Simulation summary

We ran r2SCAN+rVV10 on (PH$_4$)(PF$_3$)$_2$(PO$_2$F$_2$) (P2, No. 3) and found that its heat of formation is -1.84 eV atom⁻¹.